First-principles data

With vdW-DF3-opt2, we obtain for ordered Si₁.₅Ge₀.₅C in Pmn2₁, orthorhombic an electronic DOS in a window of about ±0.4 eV centered on the Fermi energy of 0.117 states/eV per atom.
Calculations on In₃GaP₃Sb in Amm2, orthorhombic with DFT (PBEsol) yield a minimum optical phonon frequency ω_min at the Γ point (imaginary modes negative) of 46.12 cm⁻¹.
Calculations on the (10-10) surface plane of Y₃PdAl₅ in P-62m, hexagonal (18.1 Å thick film) with HSE06 hybrid DFT yield an electronic DOS in a window of about ±0.2 eV centered on the Fermi energy of 0.436 states/eV per atom.
With DFT (PBEsol), we obtain for the (110) surface of MgPtCuIn in F-43m (11.2 Å film) a workfunction of 4.23 eV.
Calculations on the (001) surface plane of Sc₂GaSn₃ in I4₁/amd, tetragonal (15.1 Å thick film) with TM yield a workfunction of 4.07 eV.
Calculations on a neutral Ba monovacancy in Ba₂Mg₆Ge₃ in P31m, trigonal (calculated in a cell of 33 atoms) with r2SCAN+rVV10 yield an electronic DOS in a window of about ±0.4 eV centered on the Fermi energy of 0.353 states/eV per atom.
With PET-MAD-S 1.6 (machine-learned potential), we obtain for ordered ZnSe₀.₂₅Te₀.₇₅ in P3m1, trigonal a formation energy per atom of -0.64 eV per atom.
Calculations on a thin film exposing the (100) face of Ca₂Ir₂In (≈10-Å-thick layer with the outermost Ca substituted by Sr, indices in the ordered crystal's lattice basis) with DFT (PBEsol) yield a workfunction of 2.61 eV.
With HSE06 hybrid DFT, we obtain for the (10-10) surface plane of Ti₆In₂O in P-3m1, trigonal (10.2 Å thick film) (remark: doubtful: it includes the strain energy of another functional's geometry) a surface formation energy of 1.78 J m⁻².
With rVV10, we obtain for an atomically thin sheet of SiS (silicon monosulfide) in Cmc2₁, orthorhombic (2 ML) a cleavage energy of 0.34 J m⁻².
With r2SCAN+SOC, we obtain for a neutral Se monovacancy (site 2 of 3) in Hg₃Se₂Te in Pmm2, orthorhombic (24-atom simulation cell, with respect to the elemental phases) a formation energy of 1.45 eV.
Calculations on Ga substituting for Fe in FeSO4 in Pnma (1 in 8) with HSE06 hybrid DFT (remark: doubtful) yield a calculated largest eigenvalue gap in the neighborhood of the Fermi level of 2.524 eV.
With r2SCAN+rVV10, we obtain for an atomically thin sheet of Te₂As₂S in R-3m, rhombohedral (3 ML) an electron effective mass of 0.09 m₀.
Calculations on a (010) film of Mg2NiGa3 (about 8 Å thick (on the ordered crystal's own axes), with Li for the outermost Mg) with DFT (PBEsol) yield a calculated band gap Eg of 0.00 eV.
Calculations on the (101) surface of V3B2 in P4/mbm (5.3 Å film) with PET-MAD-S 1.6 (machine-learned potential) yield a surface formation energy of 4.10 J m⁻².
With r2SCAN+D3(BJ), we obtain for a Sr-for-K substitution (next to 3 Bi and 6 K) in RbK₂Bi in P-6m2, hexagonal (1 of 12 replaced) a substitution energy of -0.23 eV.
With DFT (PBEsol), we obtain for a neutral Fe monovacancy in FeMoO₄ (iron(II) molybdate) in F-43m, cubic (calculated in a cell of 24 atoms) an electronic DOS in a window of about ±0.4 eV centered on the Fermi energy of 0.213 states/eV per atom, a spin polarization near the Fermi level of -100 %, a cell spin magnetic moment of 14 μB and a maximum atom-resolved spin moment of 3.508 μB.
Calculations on a Sb-for-Se substitution in CuAlSeTe in I2₁2₁2₁, orthorhombic (1 of 8 replaced) with r2SCAN meta-GGA yield a calculated largest eigenvalue gap in the neighborhood of the Fermi level of 1.056 eV and a calculated E_LUMO − E_HOMO of 0.000 eV.
With rev-vdW-DF2, we obtain for the (010) surface plane of Ti₄Mo in P2₁/m, monoclinic (4.4 Å thick film) a workfunction of 3.77 eV.
Calculations on Cu substituting for Al (3-fold site) in Mg3FeAl9Si5 in P-62m (1 in 18) with vdW-DF3-opt1 (remark: doubtful: it includes the strain energy of another functional's geometry) yield a substitution energy of 0.25 eV.
With HSE06 hybrid DFT, we obtain for a thin film exposing the (10-10) face of Ti₃Nb₃GeSi₂ (thickness: approx. 12 Å, indexing: ordered cell) an electronic DOS in a window of about ±0.2 eV centered on the Fermi energy of 0.601 states/eV per atom.
Calculations on Ga₃Al₃SbP₂As₃ in Cm, monoclinic with DFT (PBEsol) yield an average distance from P to its 4 nearest neighbors of 2.381 angstrom and an average distance from Sb to its 4 nearest neighbors of 2.614 angstrom.
With DFT (PBEsol), we obtain for a neutral Al monovacancy in KAlSiO₄ in I-4, tetragonal (28-atom simulation cell, with respect to the elemental phases) a formation energy of 13.53 eV.
With HSE06 hybrid DFT, we obtain for the (010) surface plane of Ti₂NbC in C2/m, monoclinic (10.6 Å thick film) an electronic DOS in a window of about ±0.2 eV centered on the Fermi energy of 0.587 states/eV per atom.
Calculations on CoNiZnGe in F-43m, cubic with r2SCAN meta-GGA yield a unit-cell parameter a of 5.743 angstrom.
Calculations on the (010) surface of Sc6GeTe5 in C2/m (12.2 Å film) with r2SCAN meta-GGA yield a workfunction of 3.26 eV.
With PET-OMat-S (machine-learned potential), we obtain for a neutral Rb monovacancy in RbKPtTe₂ in Imm2, orthorhombic (40-atom simulation cell, with respect to the elemental phases) a formation energy of 1.53 eV.
With AM05, we obtain for a neutral As vacancy (8-fold site) in Sr2CdAs2 in Cmc21 (30-atom cell, from the pure elements) (remark: doubtful: it includes the strain energy of another functional's geometry) a formation energy of 2.86 eV.
Calculations on the (010) surface of Ta10Nb3 in P-1 (16.2 Å film) with r2SCAN+SOC yield a workfunction of 3.90 eV.
Calculations on the (100) surface plane of MgInAl in P4/nmm, tetragonal (6.2 Å thick film) with HSE12s (remark: doubtful) yield a workfunction of 3.93 eV.
Calculations on BaSrCu2Ge6 in Amm2 with DFT-LDA yield a formation energy per atom of -0.41 eV per atom.
Calculations on the (11-20) surface plane of TaSn₂ in P6₂22, hexagonal (8.9 Å thick film) with r2SCAN meta-GGA yield a surface formation energy of 1.14 J m⁻².